Calculated properties

Ga4SbP3 [P63mc] was studied in B3LYP (remark: doubtful: it includes the strain energy of another functional's geometry), where its mixing enthalpy with respect to P63mc GaP and P63mc GaSb equals 49.12 meV/atom.